With r²SCAN, we obtain for AlNY3 in Pm-3m (constrained to the Sc3AlN lattice) an average distance from each atom to its closest neighbor of 2.389 angstrom and a ⟨d_NN⟩ (Y site, 2-fold coordination) of 2.206 angstrom.

Calculations on BGaP2 in P-4m2 ((110) in-plane biaxial strain of +2.4%, no out-of-plane cell relaxation) with PBEsol yield an average distance from each atom to its closest neighbor of 2.137 angstrom, a minimum first-shell distance around P of 2.074 angstrom and a distance from P to its farthest first-shell neighbor of 2.327 angstrom.

Calculations on NaRh3B in P6/mmm (on the lattice of NaPt3B) with r²SCAN yield an average distance from each atom to its closest neighbor of 2.275 angstrom and a ⟨d_NN⟩ (Rh site, 2-fold coordination) of 2.152 angstrom.

With r²SCAN, we obtain for Mg2P2Zn in P3m1 (constrained to the Mg2ZnAs2 lattice) an average distance from each atom to its closest neighbor of 2.584 angstrom and a ⟨d_NN⟩ (P site, 7-fold coordination) of 2.704 angstrom.

Calculations on In5As4Sb in I-4 (+1.2% shear strain between [001] and [110]) with r²SCAN yield an average distance from each atom to its closest neighbor of 2.663 angstrom, a minimum first-shell distance around Sb of 2.804 angstrom and a distance from Sb to its farthest first-shell neighbor of 2.814 angstrom.

Calculations on CsVS2 in C2/c (-3% uniaxial strain along [010], other dimensions held) with PBEsol yield an average distance from each atom to its closest neighbor of 2.540 angstrom, a minimum first-shell distance around S of 2.219 angstrom and a distance from S to its farthest first-shell neighbor of 2.221 angstrom.

With r2SCAN+D3(BJ), we obtain for HfSe3 in P2_1/m (ε = +1.5% along [010], all other strain components zero) an average distance from each atom to its closest neighbor of 2.535 angstrom, a minimum first-shell distance around Hf of 2.717 angstrom and a distance from Hf to its farthest first-shell neighbor of 2.875 angstrom.

Calculations on SbSrTi in I4/mmm ((110) in-plane biaxial strain of +1%, no out-of-plane cell relaxation) with r²SCAN yield an average distance from each atom to its closest neighbor of 3.034 angstrom, a minimum first-shell distance around Sb of 2.921 angstrom and a distance from Sb to its farthest first-shell neighbor of 3.289 angstrom.

With HSE06, we obtain for Ge2O8TiZr in Cmm2 (constrained to the Hf2ZrTiO8 lattice) an average distance from each atom to its closest neighbor of 1.924 angstrom and a ⟨d_NN⟩ (Ge site, 6-fold coordination) of 1.994 angstrom.

With r²SCAN, we obtain for Zr4Mo in C2/m (on the lattice of Ta4Mo) an average distance from each atom to its closest neighbor of 2.713 angstrom and a ⟨d_NN⟩ (Zr site, 14-fold coordination) of 3.034 angstrom.

With r²SCAN, we obtain for BaCo2Sn2 in I4/mmm (on the lattice of BaIr2Sn2) an average distance from each atom to its closest neighbor of 2.777 angstrom and a ⟨d_NN⟩ (Co site, 4-fold coordination) of 2.568 angstrom.

Calculations on nine-layer rhombohedral BaO3Ru (sheared by +3.6% between the [1-100] and [11-20] axes) with r²SCAN yield an average distance from each atom to its closest neighbor of 2.155 angstrom, a minimum first-shell distance around Ba of 2.831 angstrom and a distance from Ba to its farthest first-shell neighbor of 2.993 angstrom.

Calculations on Cd3MgS2Te2 in Pm (constrained to the MgZn3S2Te2 lattice) with r²SCAN yield an average distance from each atom to its closest neighbor of 2.466 angstrom and a ⟨d_NN⟩ (Cd site, 4-fold coordination) of 2.561 angstrom.

Calculations on ScZrGa in I4mm (on the lattice of ScZrAl) with PBEsol yield an average distance from each atom to its closest neighbor of 2.934 angstrom and a ⟨d_NN⟩ (Ga site, 12-fold coordination) of 3.006 angstrom.

Calculations on MgSe2Sn in P-3m1 (constrained to the MgGeSe2 lattice) with r²SCAN yield an average distance from each atom to its closest neighbor of 2.741 angstrom and a ⟨d_NN⟩ (Sn site, 6-fold coordination) of 2.929 angstrom.

Calculations on chalcopyrite CuAlSe2 in I-42d (+2.25% uniaxial strain along [110], other dimensions held) with HSE06 yield an average distance from each atom to its closest neighbor of 2.424 angstrom, a minimum first-shell distance around Se of 2.411 angstrom and a distance from Se to its farthest first-shell neighbor of 2.480 angstrom.

With r²SCAN, we obtain for Ge4PbSn in Imm2 (sheared by +6.75% between the [010] and [100] axes) an average distance from each atom to its closest neighbor of 2.548 angstrom, a minimum first-shell distance around Sn of 2.658 angstrom and a distance from Sn to its farthest first-shell neighbor of 2.857 angstrom.

Calculations on Cu3In in Pm-3m (constrained to the Cu3Al lattice) with r²SCAN yield an average distance from each atom to its closest neighbor of 2.576 angstrom and a ⟨d_NN⟩ (In site, 12-fold coordination) of 2.576 angstrom.

Calculations on Cl4KRb2Tl in P2/m (constrained to the Rb2KTlBr4 lattice) with r²SCAN yield an average distance from each atom to its closest neighbor of 3.367 angstrom and a ⟨d_NN⟩ (Cl site, 6-fold coordination) of 3.394 angstrom.

Calculations on CuGeTi2 in P4/mmm (constrained to the Ti2CuSn lattice) with r²SCAN yield an average distance from each atom to its closest neighbor of 2.808 angstrom and a ⟨d_NN⟩ (Ge site, 12-fold coordination) of 2.854 angstrom.

Calculations on BaO3Ta in Pm-3m (constrained to the BaScO3 lattice) with r²SCAN yield an average distance from each atom to its closest neighbor of 2.261 angstrom and a ⟨d_NN⟩ (Ta site, 6-fold coordination) of 2.088 angstrom.

With PBEsol, we obtain for Rh2W in Immm (constrained to the WCo2 lattice) an average distance from each atom to its closest neighbor of 2.544 angstrom and a ⟨d_NN⟩ (Rh site, 12-fold coordination) of 2.560 angstrom.

Calculations on LiNi9Pd2 in P-3m1 (constrained to the LiPd2Cu9 lattice) with r²SCAN yield an average distance from each atom to its closest neighbor of 2.562 angstrom and a ⟨d_NN⟩ (Ni site, 12-fold coordination) of 2.582 angstrom.

With r2SCAN+rVV10, we obtain for Zr2Se3Te in P-6m2 (on the lattice of Nb2Se3Te) an average distance from each atom to its closest neighbor of 2.707 angstrom and a ⟨d_NN⟩ (Zr site, 6-fold coordination) of 2.708 angstrom.